First-principles data

TaNb2WC4 in R3m, R3m order with 10% unlike pairs / r2SCAN meta-GGA / DOS within ~0.4 eV of E_F: 0.370 states/eV per atom
ordered Hf₀.₂₅Zr₀.₇₅Zn₂ in P3m1 / SCAN+rVV10 / DOS within ~0.4 eV of E_F: 0.888 states/eV per atom
PbMg₂SrGe in I4mm / r2SCAN meta-GGA (remark: doubtful: the average over energy may be far from the value at the Fermi level itself, and can even change the other way) / DOS within ~0.4 eV of E_F: 0.322 states/eV per atom
Pt9AuSn2 in P4/mmm / HSE06 hybrid DFT / DOS within ~0.4 eV of E_F: 0.612 states/eV per atom
Sn₂Ag₂Te₃ in P2₁/c / BEEF-vdW / DOS within ~0.4 eV of E_F: 0.259 states/eV per atom
Al₆N₃As₂Bi in Cm / r²SCAN-L (remark: doubtful) / DOS within ~0.4 eV of E_F: 0.207 states/eV per atom
Au₆Si₂O₇ in C2/m / TASK / DOS within ~0.4 eV of E_F: 0.088 states/eV per atom
Al₃PtIrMo₃ in P3, P3 configuration, 50% heteroatomic pairs / r2SCAN meta-GGA / DOS within ~0.4 eV of E_F: 0.759 states/eV per atom / E − E(R3 ordering): -4.301 meV/atom
NiSn4 in P3121, on the lattice of IrSn4 / r²SCAN+rVV10 / DOS within ~0.4 eV of E_F: 0.420 states/eV per atom
Ni₃Fe₂Ge in P3̄m1, at a pressure of 1.5 GPa / DFT (PBEsol) / DOS within ~0.4 eV of E_F: 0.852 states/eV per atom / spin polarization near E_F: -37.70 % / largest atomic spin magnetic moment: 2.651 Bohr magnetons
Sr6LiMgIn4 in C2/m, -1.5% uniaxial strain along [100] / DFT-LDA / DOS within ~0.4 eV of E_F: 0.715 states/eV per atom
Sn₂PdAuNi₈ in P3m1 / r2SCAN meta-GGA / DOS within ~0.4 eV of E_F: 1.047 states/eV per atom
Ga3Al3N4As2 in P3m1 / HSE06 hybrid DFT / DOS within ~0.4 eV of E_F: 0.081 states/eV per atom
GaAl5N5Sb in P3m1 / rev-vdW-DF2 / DOS within ~0.4 eV of E_F: 0.101 states/eV per atom
Pd₅FeSb in P4/mmm, -1.5% [110] uniaxial strain / HSE06 hybrid DFT / DOS within ~0.4 eV of E_F: 0.204 states/eV per atom / largest atomic spin magnetic moment: 3.933 Bohr magnetons
Pd2AlSn in P21/c / vdW-DF3-opt1 / DOS within ~0.4 eV of E_F: 0.291 states/eV per atom
TaCu3Al2 in P63/mmc / SOGGA11 / DOS within ~0.4 eV of E_F: 0.378 states/eV per atom
CdMnOS in Pmmn, spins parallel / DFT (PBEsol) / DOS within ~0.4 eV of E_F: 0.336 states/eV per atom / spin polarization near E_F: 17.58 % / largest atomic spin magnetic moment: 3.873 Bohr magnetons
Al₆PtCo₃Ru₂ in P4/mmm / HSE06 hybrid DFT / DOS within ~0.4 eV of E_F: 0.312 states/eV per atom / spin polarization near E_F: -11.66 % / largest atomic spin magnetic moment: 1.373 Bohr magnetons
VCrGaC in P63mc / DFT (PBEsol) / DOS within ~0.4 eV of E_F: 0.746 states/eV per atom
PdGe₄ in P3₁21 / r2SCAN meta-GGA (remark: doubtful: the average over energy may be far from the value at the Fermi level itself, and can even change the other way) / DOS within ~0.4 eV of E_F: 0.319 states/eV per atom
L12 Pd₃Sc / v2-sregTM / DOS within ~0.4 eV of E_F: 0.672 states/eV per atom
MoNbSi in Pnma / OFR2 / DOS within ~0.4 eV of E_F: 0.677 states/eV per atom
TiSc₂N₃ in Cmmm / WC / DOS within ~0.4 eV of E_F: 0.219 states/eV per atom